DFT results

## non-crystalline TiSi₂O₆, one Kr atom, at the minimum-energy site of one simulation cell, centre 3.24 Å from the closest atom of the guest-free glass, closest contact Kr···O = 3.35 Å
PBE0-D3(BJ) on r2SCAN+rVV10 geometries results
remark: not checked against measurements; a learned potential made the glass; bonds of the glass change
E(host + dissolved gas) − E(host) − E(free gas): -0.19 eV

## rutile SnO2 (P42/mnm), vanadium (V, which isn't a vacancy) on Sn's site, charge 0, spin 1/2, about D2h symmetry, nucleus: Sn with 6 O at 2.05 to 2.08 Å, 3.17 Å from the atom with the most spin, mean of 2 alike
HSE06 results
remark: the isotropic part lacks core polarization
isotropic ¹¹⁹Sn hyperfine coupling constant A_iso: -438 MHz
¹¹⁹Sn dipolar hyperfine coupling T (A∥ = a_iso + 2T): -7.56 MHz